Computed values

TiCr2Co9 [#123] / MACE-MPA-0 (machine-learned potential) (remark: without LO-TO splitting) / ω_max(Γ) 261 cm⁻¹